DFT results

Compound  System  Theory  Remark  Result
a free-standing (-101) film of 8 cation layers cut from monoclinic (P21/c) HfO2  with 2 × (O replaced by 2 F) on each face per 35 Å² cell  r²SCAN+rVV10  not checked against measurements; the k-mesh can miss a band edge  ionisation energy (mean of both faces) 9.30 eV; electron affinity (mean of both faces) 4.61 eV; calculated band gap (counting any surface states) 4.7 eV
a free-standing (110) film of 8 cation layers cut from monoclinic (P21/c) ZrO2  with 1 HF taken up on each face per 39 Å² cell  one-shot HSE06 on r²SCAN+rVV10 orbitals and geometries  this method missed its lab check; sensitive to the arrangement of H; the k-mesh can miss a band edge  ionisation energy (from the bulk band edge, mean of both faces) 8.38 eV
vacuum-separated Hf0.5Zr0.5O2 (001) slab containing 6 cation planes and constructed from the tetragonal structure (space group P42/nmc)  indexed using lattice parameters 3.6, 3.6 and 5.2 Å, Hf planes alternating with Zr planes, 2 O-to-NH exchange(s) per 26 Å² on each of the two surfaces  HSE06 on r²SCAN+rVV10 geometries  this method missed its lab check; it may have no barrier to the lower form; sensitive to the arrangement of H; only metastable; the k-mesh can miss a band edge  ionisation energy (from the bulk band edge, mean of both faces) 7.10 eV